{"compound": "OsCl4", "space_group": "Cmmm", "method": "r²SCAN+rVV10", "max. atomic moment [μB]": 1.05, "volume magnetization μ0M [T]": 0.00, "ferromagnetic stabilization energy relative to the lowest competing magnetic order [meV per magnetic atom]": -13}
{"compound": "Sc3Hf", "space_group": "#187", "method": "DFT-PBE", "max. atomic moment [μB]": 0.34, "volume magnetization μ0M [T]": 0.12, "absolute value of the spin polarization at EF [%]": 3, "ferromagnetic stabilization energy relative to the lowest competing magnetic order [meV per magnetic atom]": 0.0}
{"compound": "CaFe4Au3O12", "space_group": "#204", "method": "r²SCAN+U", "max. atomic moment [μB]": 3.92, "volume magnetization μ0M [T]": 0.00, "absolute value of the spin polarization at EF [%]": 0.0, "ferromagnetic stabilization energy relative to the lowest competing magnetic order [meV per magnetic atom]": -37}
{"compound": "GdMg5Rh4", "space_group": "#83", "method": "DFT (r2SCAN)", "max. atomic moment [μB]": 7.05, "volume magnetization μ0M [T]": 0.00, "absolute value of the spin polarization at EF [%]": 0.0, "ferromagnetic stabilization energy relative to the lowest competing magnetic order [meV per magnetic atom]": -3}
{"compound": "FeNiP", "space_group": "#119", "method": "DFT (r2SCAN)", "max. atomic moment [μB]": 2.19, "volume magnetization μ0M [T]": 0.00, "absolute value of the spin polarization at EF [%]": 0.0, "ferromagnetic stabilization energy relative to the lowest competing magnetic order [meV per magnetic atom]": -91}
{"compound": "Ca2V3O5", "space_group": "#84", "method": "DFT (r2SCAN)", "max. atomic moment [μB]": 2.16, "volume magnetization μ0M [T]": 0.00, "ferromagnetic stabilization energy relative to the lowest competing magnetic order [meV per magnetic atom]": -216}
{"compound": "Li3TiCl6", "space_group": "#129", "method": "DFT (r2SCAN)", "max. atomic moment [μB]": 0.77, "volume magnetization μ0M [T]": 0.00, "ferromagnetic stabilization energy relative to the lowest competing magnetic order [meV per magnetic atom]": -24.6}
{"compound": "rhodochrosite (MnCO3)", "space_group": "#167", "method": "DFT (r2SCAN)", "max. atomic moment [μB]": 4.26, "volume magnetization μ0M [T]": 0.00, "ferromagnetic stabilization energy relative to the lowest competing magnetic order [meV per magnetic atom]": -20, "lab value": "ordered moment = 5 μB (calcite, for Mn)"}
{"compound": "CoCrO(PO4)", "space_group": "#91", "method": "r²SCAN+U", "max. atomic moment [μB]": 2.62, "volume magnetization μ0M [T]": 0.00, "ferromagnetic stabilization energy relative to the lowest competing magnetic order [meV per magnetic atom]": -15}
{"compound": "BaLaMn2O6", "space_group": "#155", "method": "DFT (r2SCAN)", "max. atomic moment [μB]": 3.01, "volume magnetization μ0M [T]": 0.69, "absolute value of the spin polarization at EF [%]": 100, "ferromagnetic stabilization energy relative to the lowest competing magnetic order [meV per magnetic atom]": 21.4, "lab value": "BaLaMn2O6 (A-site ordered perovskite, tetragonal, P4/mmm): saturation moment per atom = 0.6 μB (in 5 T field, magnetization)"}
{"compound": "U2Cu2As3O", "space_group": "#129", "method": "r²SCAN+rVV10", "max. atomic moment [μB]": 2.26, "volume magnetization μ0M [T]": 0.40, "absolute value of the spin polarization at EF [%]": 86, "ferromagnetic stabilization energy relative to the lowest competing magnetic order [meV per magnetic atom]": 6}
{"compound": "KCo2ScSe4", "space_group": "#164", "method": "r²SCAN+rVV10", "max. atomic moment [μB]": 2.31, "volume magnetization μ0M [T]": 0.00, "ferromagnetic stabilization energy relative to the lowest competing magnetic order [meV per magnetic atom]": -94}
{"compound": "Ti2ReMn3", "space_group": "#194", "method": "DFT (r2SCAN)", "max. atomic moment [μB]": 2.45, "volume magnetization μ0M [T]": 0.00, "absolute value of the spin polarization at EF [%]": 0.0, "ferromagnetic stabilization energy relative to the lowest competing magnetic order [meV per magnetic atom]": -56.6}
{"compound": "GaTcI3Cl4", "space_group": "P21/m", "method": "r²SCAN+rVV10", "max. atomic moment [μB]": 2.01, "volume magnetization μ0M [T]": 0.00, "ferromagnetic stabilization energy relative to the lowest competing magnetic order [meV per magnetic atom]": -202}
{"compound": "CrO2·H2O", "space_group": "#1", "method": "DFT (r2SCAN)", "max. atomic moment [μB]": 2.33, "volume magnetization μ0M [T]": 0.00, "ferromagnetic stabilization energy relative to the lowest competing magnetic order [meV per magnetic atom]": -2}
{"compound": "Ce4NiSb4", "space_group": "Immm", "method": "DFT (r2SCAN)", "max. atomic moment [μB]": 1.04, "volume magnetization μ0M [T]": 0.17, "absolute value of the spin polarization at EF [%]": 80, "ferromagnetic stabilization energy relative to the lowest competing magnetic order [meV per magnetic atom]": -1}